DFT results

formula & space group & case & theory & remark & surface energy [J/m²] \\
\hline
ScRuPtSn & I-4m2 & (100) surface, 4.3 Å film & PET-OMat-S (machine-learned potential) & - & 1.30 \\
BeTl2SiTe4 & I-42m & (100) surface, 12.5 Å film & PET-OMat-S (machine-learned potential) & - & 0.12 \\
RuRhPt$_2$Al$_4$(110) slab & P4mm & thickness t = 10.9 Å & r²SCAN+SOC & doubtful: it includes the strain energy of another functional's geometry & 1.60 \\
LaY$_2$ScO$_6$(010) slab & Cm & thickness t = 7.4 Å & DFT-r2SCAN & - & 1.12 \\
C14 TiCr$_2$(10$\bar{1}$0) slab & P6$_3$/mmc & thickness t = 12.5 Å & r²SCAN+rVV10 & - & 3.35 \\
Cs2CdGeTe4 & I-42m & (100) surface, 4.5 Å film & r²SCAN+D3(BJ) & - & 0.28 \\
BaSr$_2$Zn(110) slab & P4mm & thickness t = 11.4 Å & vdW-DF-cx & doubtful: it includes the strain energy of another functional's geometry & 0.70 \\
Ta$_2$Mo(100) slab & C2/m & thickness t = 16.0 Å & HSEsol & doubtful: it includes the strain energy of another functional's geometry & 3.49 \\
Ba$_4$SrAu$_5$(110) slab & P4/mmm & thickness t = 11.0 Å & PET-MAD-S 1.6 (machine-learned potential) & - & 0.53 \\
Ta$_2$VSi$_2$(100) slab & P4/mbm & thickness t = 12.9 Å & r²SCAN+rVV10 & doubtful: it includes the strain energy of another functional's geometry & 3.02 \\
AgSnCl$_3$(0001) slab & R$\bar{3}$ & thickness t = 12.0 Å & DFT-r2SCAN & - & 0.02 \\
SrTiF$_6$(110) slab & Fm$\bar{3}$m & thickness t = 9.1 Å & DFT-r2SCAN & - & 0.54 \\
CaCu2Al & P63/mmc & (10-10) surface, 10.9 Å film & DFT (LDA) & doubtful: it includes the strain energy of another functional's geometry & 1.71 \\
TiWB$_2$(110) slab & Amm2 & thickness t = 4.4 Å & MS-B86bl & doubtful: it includes the strain energy of another functional's geometry & 3.28 \\
Na$_4$SnSe$_4$(101) slab & P$\bar{4}$2$_1$c & thickness t = 10.8 Å & DFT (LDA) & - & 0.37 \\
Cs$_5$HF$_4$(110) slab & I4/m & thickness t = 13.4 Å & PET-MAD-S 1.6 (machine-learned potential) & - & 0.24 \\